Simulation summary

formula, system, functional, remark, result
gas-phase dissociation CoMe(CO)4 → Co(CO)4 + CH3, -, B2GP-PLYP-D3(BJ)//ωB97X-D3(BJ), not checked against measurements; the double hybrid and the other functionals disagree; spin-contaminated, BDE at 0 K 2.89 eV
elementary step H2O* → OH* + H* on O-covered Ru(0001) with 11.8 preadsorbed O atoms per nm², 1.02 nm² surface supercell, harmonic transition-state theory on RPBE//rev-vdW-DF2, "the layer rearranges into a higher form than its reference, and a lower one may exist", log10 of the rate constant of the forward reaction in s⁻¹ at 200 °C -1.9; log10 of the rate constant of the forward reaction in s⁻¹ at 300 °C 0.7; log10 of the rate constant of the forward reaction in s⁻¹ at 400 °C 2.5
Al(Me-amd)(CH3)2 adsorbed on Al-terminated θ-CuAl2(001), "Me-amd: N,N'-dimethylacetamidinate", rev-vdW-DF2, "this method missed its lab check on binding energies; some starts fell apart, so it may be short-lived", harmonic Gibbs free energy of adsorption at 10 Pa and 200 °C -0.05 eV; harmonic Gibbs free energy of adsorption at 10 Pa and 300 °C 0.31 eV; harmonic Gibbs free energy of adsorption at 10 Pa and 400 °C 0.66 eV
HCl/Si(100) at a coverage of 5.1 HCl per nm² (starting from the clean p(2×2) buckled-dimer surface), "recoil ejection of Cl from the surface, Cl recoil perpendicular to and away from the surface, outermost site, 1 Cl–Si surface bond, cell area 1.18 nm², 0 K", r²SCAN molecular dynamics, this method missed its lab check on differences between elements' cohesive energies; the fragment may still share charge with the slab where its flight was stopped, threshold recoil energy Eth 5.10 eV; ratio of the recoil energy threshold to the removal energy with atoms held fixed 1.22
H2O2/Rh(111), -, rev-vdW-DF2, "this method missed its lab check; some starts fell apart, so it may be short-lived", "binding energy to the surface (negative if bound) -0.63 eV; formation energy (reference species: H2O(g), H2(g)) 2.81 eV"
amorphous In-Ga-Zn oxide (In:Ga:Zn = 3:1:1), "O atom (bonded to 4 In; 2.73 Å from the defect) at an O vacancy holding two H (charge 0; as two H on metals; the missing O was bonded to 1 In and 3 Zn; nearest metals Zn at 1.9 Å, Zn at 2.1 Å, In at 2.1 Å, Zn at 2.8 Å and Zn at 3.3 Å)", r2SCAN, "such values missed their lab check; a learned potential made the glass; the sign means little, as η is near 1", electric quadrupole coupling constant C_Q of the O-17 nucleus -2.99 MHz; ηQ 0.91
β-ZrF4(100) with one added ZrF4 unit, "reaction Zr* + 4 F* + 2 HCl(g) → ZrF2Cl2(g) + 2 HF(g) at the added Zr atom (originally bonded to 6 F), surface unit cell of 1.54 nm²", r²SCAN+rVV10, this method missed its lab check on which materials etch, "overall reaction energy, normalized per atom removed 2.43 eV"
a free-standing (001) film of 6 cation layers cut from polar orthorhombic (Pca21) Hf0.5Zr0.5O2, "polar axis c, Hf and Zr in alternate planes, 1×2 cell, with 2 × (OH⁻ added on the positive face and H⁺ added on the negative face), doped with 1 Sr for Hf and 1 O vacancy per 53 Å² cell, dopants in the middle layers", r²SCAN+rVV10, not checked against measurements; the doped film is only metastable; sensitive to the arrangement of H; the k-mesh can miss a band edge, ionisation potential at the positive polar surface 6.47 eV; ionisation energy I of the surface with negative bound charge 5.93 eV; EA (positive polar face) 2.47 eV; depth of the conduction band minimum below the vacuum level of the negative polar face 1.93 eV; calculated E_gap (counting any surface states) 4.00 eV